At the rev-vdW-DF2 level, a neutral rhodium vacancy defect in Ge2PdRhSr (P4/nmm) (30-site supercell, all Δμ = 0 relative to the elemental phases) (remark: doubtful: it includes the strain energy of another functional's geometry) shows a defect formation energy of 1.96 eV.
According to r2SCAN, a lead-for-thallium substitution in F3MgTl (Pm-3m) (sublattice concentration 1/8) has a lattice constant a of 4.083 Å, a mean distance from the doped site to its 12 nearest neighbours of 2.820 Å and a change in volume per atom of 0.177 %.
According to PET-OMat-S+D3(BJ) (machine-learned potential), ordered In0.625Ga0.375S (Cm) has an energy of formation of -0.63 eV per atom.
At the HSE12s level, the (1 0 0) face of Pd2Pt8Rh (C2/m) (slab thickness = 13.6 Å) shows a calculated band gap of 0.00 eV.
According to HSE06, ordered NaIn0.5Ga0.5S2 (I-4) has a mean electron mass of 0.30 electron masses.
At the GFN1-xTB (tight binding) level, an iodine-for-selenium substitution in 2H-niobium(IV) selenide (sublattice concentration 1/16) (remark: doubtful: the cells may differ in a second way, such as a distortion that only some of them made, so their differences needn't come from the stated change) shows a density of states within about 0.4 eV of the Fermi level of 1.004 states/eV per atom.
At the TM level, AlZnZr2 (I4/mmm) shows a density of states within about 0.4 eV of the Fermi level of 0.741 states/eV per atom.
At the PBEsol level, Fe substituting for Co (next to 9 Co and 3 Ni) in Co3Ni (P-6m2) (8.33% Fe) shows a density of states within about 0.4 eV of the Fermi level of 1.056 states/eV per atom, a spin polarisation near the Fermi level of -49.03 %, a net spin moment of the cell of 21.9 μB and a largest spin moment on one atom of 2.430 μB.
According to N12, a nanosheet of Cl2Co2O3Te (P21/m) (1-layer) has a net moment of 0.75 μB per atom.
At the r2SCAN level, the (1 1 0) face of Hf4RuZn3 (P4/mmm) (slab thickness = 4.6 Å) shows a surface energy of 1.95 J/m².
At the HISS level, FH2K3 (Immm) shows a calculated widest gap near the Fermi level of 5.364 eV and a calculated gap between filled and empty levels of 5.364 eV.
According to PET-MAD-S 1.6 (machine-learned potential), Hf3Rh2Ta (P4/mmm) has an energy of formation of -0.59 eV per atom.